Crystal	Space group	Case	Functional	Remark	Result
LiZrRhPb	F-43m	Ge substituting for Pb, 1 in 8	r2SCANh	-	computed widest gap near the Fermi level 1.740 eV; computed gap between filled and empty levels 1.740 eV
rhombohedral FrRb$_2$Ag$_3$As$_2$	R-3m, rhombohedral	Si atom occupying an As lattice site (Si$_\text{As}$), substituted fraction x = 1/8	r²SCAN	doubtful	lattice constant c 22.10 Å
rhombohedral RuIr$_2$Co$_2$	R-3m, rhombohedral	-	PBEsol	-	formation energy 0.1 eV per atom
Sc2Zr2Ti3MnP4	Cmm2	-	r2SCAN+rVV10	-	magnetic moment 0.1 μB per atom
LaAg2O4	C2/c	neutral O vacancy, 28-atom cell, from the pure elements	SevenNet-l3i5 (machine-learned potential)	-	formation energy 1.2 eV
MgLaPd2Al	P4/nmm	(100) surface, 10.7 Å film	r²SCAN	-	mean distance to the nearest neighbour 2.664 Å; distance between the film's outermost nuclei 8.833 Å; shortest distance between two atoms 2.445 Å
tetragonal Ga$_2$S$_2$Te	I4$_1$md, tetragonal	As atom occupying a Ga lattice site (As$_\text{Ga}$), substituted fraction x = 1/12	r2SCAN+rVV10	doubtful: it includes the strain energy of another functional's geometry	substitution energy 2.9 eV
(11-20)-oriented rhombohedral Sc$_4$Ag$_2$CuAl surface	R-3m, rhombohedral	7.1-Å-thick slab	r²SCAN	-	mean distance to the nearest neighbour 2.812 Å; distance between the film's outermost nuclei 5.228 Å; shortest distance between two atoms 2.666 Å
(010)-oriented monoclinic Ga$_2$AlBAs$_4$ surface	Cm, monoclinic	5.7-Å-thick slab	LDA	-	electron affinity 5.2 eV
tetragonal La$_2$Rh$_4$Ge$_3$Si	P-4m2, tetragonal	neutral Ge antisite on the Rh site (Ge$_\text{Rh}$) (site 1 of 3), supercell size: 40 atoms	r2SCAN+SOC	-	density of states within about 0.4 eV of the Fermi level 0.583 states/eV per atom
(100)-oriented tetragonal Si$_4$CGe$_3$ surface	I-42m, tetragonal	7.9-Å-thick slab	HSE06	-	computed smallest direct gap 0.399 eV
tetragonal ZrTaIr$_2$	P4/mmm, tetragonal	Ru atom occupying an Ir lattice site (Ru$_\text{Ir}$), substituted fraction x = 1/16	rMS-RPBEl	doubtful: it includes the strain energy of another functional's geometry	substitution energy 0.5 eV